DFT results

At the r2SCAN+U+rVV10 level, ScCoKCl6 [C2, monoclinic] shows an effective mass of electrons along the crystallographic b axis of 14 m₀ and an electron mass parallel to the a-axis of 24 m₀. According to r2SCAN+rVV10, MgPuCl6 [C2/m] has an electron mass 16° off the a-axis of 9.3 m₀ and an effective mass of electrons at an angle of 16° to the normal of the ab plane of 18 m₀. According to r2SCAN+U, ZrVP2O8 [C2/m, monoclinic] has an effective mass of electrons along the crystallographic b axis of 1.5 m₀, an electron mass parallel to the a-axis of 3.4 m₀ and an effective electron mass along c* of 7.2 m₀. At the DFT (r2SCAN) level, Ga2CaGeO6 [C2/c, monoclinic] shows an effective mass of electrons at an angle of 6° to the normal of the ab plane of 0.38 m₀ and a conduction-band effective mass normal to that direction of 0.39 m₀. At the r2SCAN+rVV10 level, Pu2CeCs3Te6 [C2/m, monoclinic] shows an effective mass of electrons along the crystallographic b axis of 13 m₀ and an electron mass parallel to the a-axis of 14 m₀. At the r2SCAN+rVV10 level, C12H11N3O3 [P-1, triclinic] shows an electron effective mass m_e* (5° off the b-axis) of 3.3 m₀, an electron effective mass m_e* at 15° from c of 12 m₀ and a CB effective mass m_e* at 16° from the a* direction of 23 m₀. At the DFT (r2SCAN) level, Na2OHCl [P21/m, monoclinic] shows an effective mass of electrons at an angle of 11° to the normal of the ab plane of 0.43 m₀, an electron mass 11° off the a-axis of 0.46 m₀ and an effective mass of electrons along the crystallographic b axis of 0.47 m₀. According to r2SCAN+U, MoSrTlF6 [P-31c, trigonal] has an effective mass of electrons in the (001) plane of 0.97 m₀ and an electron mass parallel to the c-axis of 0.61 m₀. At the r2SCAN+rVV10 level, SnTlLiSe2 [C2/m, monoclinic] shows an effective mass of electrons along the crystallographic b axis of 0.20 m₀, an electron effective mass m_e* at 16° from c of 0.32 m₀ and a CB effective mass m_e* at 16° from the a* direction of 0.69 m₀. According to DFT (r2SCAN), HfCrCuS4 [P2/m, monoclinic] has an effective mass of electrons along the crystallographic b axis of 0.26 m₀, a conduction-band effective mass along the [101] axis of 0.45 m₀ and a conduction-band effective mass along the [10−1] axis of 23 m₀. At the r2SCAN+rVV10 level, Sn2US4 [Pbam, orthorhombic] shows an electron mass parallel to the c-axis of 2.9 m₀, an effective mass of electrons along the crystallographic b axis of 5.7 m₀ and an electron mass parallel to the a-axis of 5.9 m₀. According to r2SCAN+rVV10, C17H11NO4 [P-1] has a m_e* at 13° from the (010) plane normal of 9.6 m₀ and an electron mass 4° off the a-axis of 30 m₀. At the r2SCAN+rVV10 level, TlN2F [Cm, monoclinic] shows an electron mass 3° off the a-axis of 0.35 m₀, an effective mass of electrons along the crystallographic b axis of 0.87 m₀ and an effective mass of electrons at an angle of 3° to the normal of the ab plane of 1.2 m₀. According to r2SCAN+rVV10, Cs4YNp3S8 [R-3m] has an effective mass of electrons in the (001) plane of 0.39 m₀ and an electron mass parallel to the c-axis of 0.64 m₀. According to r2SCAN+rVV10, C16H4N4Cl4 [P-1] has an electron effective mass m_e* (10° off the b-axis) of 1.7 m₀, an electron mass 21° off the a-axis of 11 m₀ and an effective mass of electrons at an angle of 10° to the normal of the ab plane of 23 m₀. According to r2SCAN+rVV10, C10H8Cl3NOS [P-1, triclinic] has a CB effective mass m_e* at 27° from the a* direction of 1.9 m₀, an electron effective mass along a direction 8° from [1−1−1] of 3.4 m₀ and an electron effective mass along a direction 10° from [01−1] of 26 m₀. According to DFT (r2SCAN), GaPO4 (gallium phosphate) [I-4, tetragonal] has an effective mass of electrons in the (001) plane of 0.57 m₀ and an electron mass parallel to the c-axis of 0.53 m₀. According to r2SCAN+rVV10, RbCs2Sb2Br9 [P-3m1, trigonal] has an effective mass of electrons in the (001) plane of 0.40 m₀ and an electron mass parallel to the c-axis of 0.45 m₀. According to r2SCAN+U+rVV10, WP5O15 [P21/m, monoclinic] has an electron mass parallel to the c-axis of 6.5 m₀. According to r2SCAN+rVV10, BaKI3 [Cmcm, orthorhombic] has an electron mass parallel to the a-axis of 0.42 m₀, an effective mass of electrons along the crystallographic b axis of 0.96 m₀ and an electron mass parallel to the c-axis of 1.9 m₀. At the r2SCAN+rVV10 level, Hg2SiTe4 [I-4, tetragonal] shows an effective mass of electrons in the (001) plane of 0.13 m₀ and an electron mass parallel to the c-axis of 0.19 m₀. According to r2SCAN+U, NbMn3O8 [Cc, monoclinic] has an effective mass of electrons along the crystallographic b axis of 4.6 m₀, an electron mass 6° off the a-axis of 11 m₀ and an effective mass of electrons at an angle of 6° to the normal of the ab plane of 41 m₀. At the r2SCAN+U level, AgFeSe2O6 [Pna21, orthorhombic] shows an effective mass of electrons along the crystallographic b axis of 7.3 m₀ and an electron mass parallel to the c-axis of 30 m₀. At the r2SCAN+rVV10 level, C3H8ClNO2 [P21/c, monoclinic] shows an effective mass of electrons at an angle of 4° to the normal of the ab plane of 2.8 m₀, an effective mass of electrons along the crystallographic b axis of 6.7 m₀ and an electron mass 4° off the a-axis of 8.7 m₀. At the r2SCAN+U level, MoVCrO6 [P42nm, tetragonal] shows an effective mass of electrons in the (001) plane of 1.2 m₀ and an electron mass parallel to the c-axis of 0.87 m₀. According to r2SCAN+rVV10, C11H17NO2 [P21, monoclinic] has an effective mass of electrons along the crystallographic b axis of 0.85 m₀ and an electron mass parallel to the a-axis of 3.5 m₀. At the r2SCAN+rVV10 level, AgBSe2 [P-1, triclinic] shows an electron effective mass m_e* (15° off the b-axis) of 0.26 m₀, a CB effective mass m_e* at 20° from the a* direction of 0.94 m₀ and an electron effective mass m_e* at 20° from c of 3.4 m₀. At the r2SCAN+rVV10 level, C6H3N3O9 [P21, monoclinic] shows a CB effective mass m_e* at 17° from the a* direction of 6.3 m₀, an effective mass of electrons along the crystallographic b axis of 7.9 m₀ and an electron effective mass m_e* at 17° from c of 21 m₀. According to r2SCAN+U, CoNiLa2O6 [P21/c, monoclinic] has an effective mass of electrons along the crystallographic b axis of 0.74 m₀, an electron mass 4° off the a-axis of 0.91 m₀ and an effective mass of electrons at an angle of 4° to the normal of the ab plane of 2.0 m₀. According to DFT (r2SCAN), URbBS4 [P21/m, monoclinic] has an electron mass parallel to the a-axis of 2.4 m₀ and an effective mass of electrons along the crystallographic b axis of 3.8 m₀. According to DFT (r2SCAN), AcCaAsH2 [Cmcm, orthorhombic] has an effective mass of electrons along the crystallographic b axis of 0.25 m₀, an electron mass parallel to the a-axis of 0.44 m₀ and an electron mass parallel to the c-axis of 0.44 m₀. At the r2SCAN+rVV10 level, AuLaSrSe2S [Cmcm, orthorhombic] shows an electron mass parallel to the a-axis of 0.25 m₀, an effective mass of electrons along the crystallographic b axis of 0.29 m₀ and an electron mass parallel to the c-axis of 0.31 m₀.